DFT results

Formula, Symmetry, System, Functional, D(E) averaged from about 0.4 eV below to about 0.4 eV above EF [states/eV per atom]
ScNi2Zn, #123, "neutral zinc on the nickel site, supercell size: 32 atoms", HSE12, 0.250